Calculated properties

| Compound | Symmetry | Functional | Result |
|---|---|---|---|
| Rh$_3$GeB | P4/mbm | DFT-r2SCAN | V$_{zz}$ at the Ge nucleus 16.0 ×10²¹ V/m²; Ge quadrupolar asymmetry parameter η$_Q$ 0.25; magnitude of the Ge quadrupole coupling constant 75.9 MHz; max. NQR freq. (Ge) 12.6 MHz; V$_{zz}$ at the B nucleus 0.13 ×10²¹ V/m²; B quadrupolar asymmetry parameter η$_Q$ 0.00 |
| GaLa$_2$SrN | P4/mmm | r²SCAN+rVV10 | V$_{zz}$ at the Sr nucleus -13.0 ×10²¹ V/m²; Sr quadrupolar asymmetry parameter η$_Q$ 0.00; magnitude of the Sr quadrupole coupling constant 95.7 MHz; max. NQR freq. (Sr) 16.0 MHz; V$_{zz}$ at the La nucleus -29.9 ×10²¹ V/m²; La quadrupolar asymmetry parameter η$_Q$ 0.10 |
| V3MnRu4 | Pmmm | DFT-r2SCAN | V$_{zz}$ at the Mn nucleus -1.61 ×10²¹ V/m²; Mn quadrupolar asymmetry parameter η$_Q$ 0.49; magnitude of the Mn quadrupole coupling constant 12.8 MHz; max. NQR freq. (Mn) 3.69 MHz |
| Pb$_3$Li$_4$O$_8$ | R-3m | DFT-r2SCAN | V$_{zz}$ at the Pb nucleus 18.9 ×10²¹ V/m²; Pb quadrupolar asymmetry parameter η$_Q$ 0.20 |
| LaYRh4Sn2 | P-6m2 | DFT-r2SCAN | V$_{zz}$ at the La nucleus -13.0 ×10²¹ V/m²; La quadrupolar asymmetry parameter η$_Q$ 0.00; magnitude of the La quadrupole coupling constant 64.8 MHz; max. NQR freq. (La) 13.9 MHz; V$_{zz}$ at the Y nucleus -5.63 ×10²¹ V/m²; Y quadrupolar asymmetry parameter η$_Q$ 0.00 |
| Cu$_3$NiSr$_2$ | Fmmm | DFT-r2SCAN | V$_{zz}$ at the Ni nucleus 0.61 ×10²¹ V/m²; Ni quadrupolar asymmetry parameter η$_Q$ 0.12; magnitude of the Ni quadrupole coupling constant 2.39 MHz; max. NQR freq. (Ni) 1.20 MHz |
| Ba$_8$As$_5$Te | I-4 | r²SCAN+rVV10 | V$_{zz}$ at the Te nucleus 4.25 ×10²¹ V/m²; Te quadrupolar asymmetry parameter η$_Q$ 0.00 |
| Cs2LiAlBi2 | Ibam | r²SCAN+rVV10 | V$_{zz}$ at the Cs nucleus -2.17 ×10²¹ V/m²; Cs quadrupolar asymmetry parameter η$_Q$ 0.37; magnitude of the Cs quadrupole coupling constant 0.180 MHz; max. NQR freq. (Cs) 0.038 MHz; V$_{zz}$ at the Li nucleus 0.082 ×10²¹ V/m²; Li quadrupolar asymmetry parameter η$_Q$ 0.43 |
| Y6CuTe2 | P-62m | r²SCAN+rVV10 | V$_{zz}$ at the Cu nucleus 5.18 ×10²¹ V/m²; Cu quadrupolar asymmetry parameter η$_Q$ 0.03; magnitude of the Cu quadrupole coupling constant 27.6 MHz; max. NQR freq. (Cu) 13.8 MHz; V$_{zz}$ at the Te nucleus -9.59 ×10²¹ V/m²; Te quadrupolar asymmetry parameter η$_Q$ 0.09 |
| Au$_4$Cu$_3$Pd | P4/mmm | DFT-r2SCAN | V$_{zz}$ at the Pd nucleus 0.68 ×10²¹ V/m²; Pd quadrupolar asymmetry parameter η$_Q$ 0.00; magnitude of the Pd quadrupole coupling constant 10.8 MHz; max. NQR freq. (Pd) 3.25 MHz |
| VTl$_2$Br$_4$ | Pbam | r²SCAN+U+rVV10 | V$_{zz}$ at the Tl nucleus -6.87 ×10²¹ V/m²; Tl quadrupolar asymmetry parameter η$_Q$ 0.04; V$_{zz}$ at the V nucleus -1.45 ×10²¹ V/m²; V quadrupolar asymmetry parameter η$_Q$ 0.53; magnitude of the V quadrupole coupling constant 1.83 MHz; max. NQR freq. (V) 0.380 MHz |
| CrRbGeSe$_3$ | P2$_1$/m | r²SCAN+rVV10 | V$_{zz}$ at the Rb nucleus -4.82 ×10²¹ V/m²; Rb quadrupolar asymmetry parameter η$_Q$ 0.58; magnitude of the Rb quadrupole coupling constant 15.6 MHz; max. NQR freq. (Rb) 8.20 MHz; V$_{zz}$ at the Cr nucleus 0.57 ×10²¹ V/m²; Cr quadrupolar asymmetry parameter η$_Q$ 0.10 |
| Tl2Pu2HfSe6 | C2/m | r²SCAN+rVV10 | V$_{zz}$ at the Tl nucleus -6.14 ×10²¹ V/m²; Tl quadrupolar asymmetry parameter η$_Q$ 0.00; V$_{zz}$ at the Hf nucleus -2.31 ×10²¹ V/m²; Hf quadrupolar asymmetry parameter η$_Q$ 0.92; magnitude of the Hf quadrupole coupling constant 188 MHz; max. NQR freq. (Hf) 36.7 MHz |
| CoTaSi | Pnma | DFT-r2SCAN | V$_{zz}$ at the Ta nucleus -13.3 ×10²¹ V/m²; Ta quadrupolar asymmetry parameter η$_Q$ 0.50; magnitude of the Ta quadrupole coupling constant 1018 MHz; max. NQR freq. (Ta) 212 MHz; V$_{zz}$ at the Co nucleus 2.36 ×10²¹ V/m²; Co quadrupolar asymmetry parameter η$_Q$ 0.19 |
| Ru$_4$CrV$_3$ | Pmmm | DFT-r2SCAN | V$_{zz}$ at the Cr nucleus 0.47 ×10²¹ V/m²; Cr quadrupolar asymmetry parameter η$_Q$ 0.42; magnitude of the Cr quadrupole coupling constant 1.71 MHz; max. NQR freq. (Cr) 0.879 MHz |
| IrSnK$_3$Cl$_8$ | Pmn2$_1$ | r²SCAN+rVV10 | V$_{zz}$ at the Sn nucleus -29.9 ×10²¹ V/m²; Sn quadrupolar asymmetry parameter η$_Q$ 0.13 |
| In$_3$Cu$_8$Hf | R3m | DFT-r2SCAN | V$_{zz}$ at the Hf nucleus -6.45 ×10²¹ V/m²; Hf quadrupolar asymmetry parameter η$_Q$ 0.00; magnitude of the Hf quadrupole coupling constant 526 MHz; max. NQR freq. (Hf) 113 MHz |
| In$_3$ZnPd$_2$La$_3$ | P-62m | DFT-r2SCAN | V$_{zz}$ at the La nucleus -6.47 ×10²¹ V/m²; La quadrupolar asymmetry parameter η$_Q$ 0.24; magnitude of the La quadrupole coupling constant 32.2 MHz; max. NQR freq. (La) 6.86 MHz; V$_{zz}$ at the Pd nucleus 15.5 ×10²¹ V/m²; Pd quadrupolar asymmetry parameter η$_Q$ 0.00 |
| GaCrVN | P-3m1 | DFT-r2SCAN | V$_{zz}$ at the V nucleus -1.10 ×10²¹ V/m²; V quadrupolar asymmetry parameter η$_Q$ 0.66; magnitude of the V quadrupole coupling constant 1.38 MHz; max. NQR freq. (V) 0.282 MHz; V$_{zz}$ at the Cr nucleus -0.33 ×10²¹ V/m²; Cr quadrupolar asymmetry parameter η$_Q$ 0.69 |
| VAcCsS$_4$ | P2$_1$/m | r²SCAN+rVV10 | V$_{zz}$ at the V nucleus -8.36 ×10²¹ V/m²; V quadrupolar asymmetry parameter η$_Q$ 0.23; magnitude of the V quadrupole coupling constant 10.5 MHz; max. NQR freq. (V) 2.24 MHz |
| Al$_5$MgS$_8$ | F-43m | DFT-r2SCAN | V$_{zz}$ at the Mg nucleus 0.00 ×10²¹ V/m² |
| α-cuprous tetrachloroaluminate | - | DFT-r2SCAN | V$_{zz}$ at the Cu nucleus -0.36 ×10²¹ V/m²; Cu quadrupolar asymmetry parameter η$_Q$ 0.00; magnitude of the Cu quadrupole coupling constant 1.92 MHz; max. NQR freq. (Cu) 0.958 MHz; V$_{zz}$ at the Al nucleus -0.125 ×10²¹ V/m²; Al quadrupolar asymmetry parameter η$_Q$ 0.26 |
| C$_{28}$H$_{28}$Cl$_6$Fe$_2$N$_4$O$_2$S$_2$ | P-1 | r²SCAN+rVV10 | V$_{zz}$ at the S nucleus 20.2 ×10²¹ V/m²; S quadrupolar asymmetry parameter η$_Q$ 0.81; magnitude of the S quadrupole coupling constant 34.0 MHz; max. NQR freq. (S) 18.8 MHz |
| MnFe$_2$P$_3$O$_{12}$ | C2/c | r²SCAN+U | V$_{zz}$ at the Mn nucleus 3.59 ×10²¹ V/m²; Mn quadrupolar asymmetry parameter η$_Q$ 0.83; magnitude of the Mn quadrupole coupling constant 28.6 MHz; max. NQR freq. (Mn) 7.78 MHz; V$_{zz}$ at the Fe nucleus 4.84 ×10²¹ V/m²; Fe quadrupolar asymmetry parameter η$_Q$ 0.70 |